Computed values

double-layer BiSe2 by r2SCAN+rVV10 (remark: this method failed a lab check: work of separation) -> W_sep 0.344 J m-2
tetragonal ScVO4(101)/tetragonal CuInSe2(103) stack by r2SCAN+rVV10 -> ideal work of separation 0.763 J m-2, closest atomic contact across the interface 2.24 angstrom, interface dipole potential step ΔV -1.54 eV
Fd-3m LuRh2(110) on F-43m BN(110) by r2SCAN+rVV10 (remark: this method failed a lab check: work of separation) -> ideal work of separation 2.08 J m-2
cubic Co2FeAl(111)/rhombohedral SmSI(0001) stack by r2SCAN+rVV10 (remark: this method failed a lab check: work of separation) -> ideal work of separation 0.516 J m-2
R-3m KErTe2(0001) on P63mc CdSe(0001)A by r2SCAN+rVV10 -> ideal work of separation 0.603 J m-2, closest atomic contact across the interface 3.01 angstrom, interface dipole potential step ΔV -3.24 eV
trigonal Ta2C(0001)/tetragonal Nb4O5(100) stack, lattice match 2 by r2SCAN+rVV10 -> ideal work of separation 3.92 J m-2, closest atomic contact across the interface 2.04 angstrom, contact potential difference 0.808 eV
cubic ZnTe(100)/rhombohedral LaCuO2(01-12) stack by r2SCAN+rVV10 -> ideal work of separation 0.746 J m-2, closest atomic contact across the interface 1.96 angstrom, interface dipole potential step ΔV 1.51 eV
P42/mnm RuO2(100) on R-3m NaTlO2(10-14) by r2SCAN+rVV10 (remark: this method failed a lab check: work of separation) -> ideal work of separation 0.644 J m-2